Computed values

We ran DFT (r2SCAN) on a substitutional Ti impurity at the Lu site (TiLu) in rhombohedral LiLuC2O6 (space group R-3, rhombohedral) (1 in every 4 substituted) and found that its net spin moment of the cell is 1 μB and its largest spin moment on one atom is 0.809 μB.

We ran optB88-vdW on tetragonal TaNb5Ir2 (space group P-4m2, tetragonal) and found that its density of states within about 0.4 eV of the Fermi level is 0.750 states/eV per atom.